When BiCl6Fr [R-3] is calculated with SOGGA, the isotropic shear modulus μ (Hill approximation) is 3.22 GPa, the modulus of elasticity (Hill average) is 8.49 GPa, the single-crystal elastic constant C11 is 12.29 GPa, the single-crystal elastic constant C12 is 4.69 GPa and the single-crystal elastic constant C13 is 3.69 GPa.
We ran HSE06 on AgAlGeS3Se [P1] and found that its average volume per atom is 23.2 Å³ per atom.
When SrAg5 [P6/mmm] (on the lattice of SrMg5) is calculated with HSE06 (remark: without LO-TO splitting), the highest-frequency Γ mode without LO–TO splitting is 82 cm⁻¹.
We ran BEEF-vdW on WGe2 [I4/mmm] and found that its formation enthalpy is 0.13 eV/atom.
When MoNZr [P4/nmm] (at a pressure of 4 GPa) is calculated with HSE06, the average volume per atom is 13.1 Å³ per atom.
When Rb2CsNbO4 [I-42m] is calculated with PBEsol (remark: without LO-TO splitting), the highest-frequency Γ mode without LO–TO splitting is 798 cm⁻¹.
We ran SevenNet-0 (machine-learned potential) on Al3Co4Mo [P4/mmm] and found that its average volume per atom is 12.4 Å³ per atom.
When Ge3SSe2 [C2/c] is calculated with HSE06, the calculated band gap is 0.16 eV.
When In3Rh2Sc3 [P-62m] is calculated with HSE12s, the DOS within ~0.2 eV of E_F is 0.484 states/eV per atom.
When Cu2GaTi [P4/mmm] is calculated with LDA, the average volume per atom is 13.0 Å³ per atom.
We ran r2SCAN on SrIBr [Pnma] and found that its average electronic part of the relative permittivity is 3.861 and its direction-averaged n(0) is 1.965.
When ordered In0.8Al0.2N [R3m] (-4.5% [1-100] uniaxial strain) is calculated with PBEsol, the E(ε) − E(0) is 14.06 meV/atom and the uniaxial stress σ (positive in tension) is -6.519 GPa.